Computed values

a Si vacancy near the interface of SiO2 on Si0.75Ge0.25(001) strained to Si (0.6 Å into the Si0.75Ge0.25 from interface 2, at a site bonded to 2 O + 2 Si) was studied in HISS (remark: one site in one model; includes a wider rearrangement of the stack; not converged with the cell's size; the same calculation in HSE06 missed its lab check), where its +1/0 CTL relative to the Si$_{0.75}$Ge$_{0.25}$ VBM equals 0.18 eV.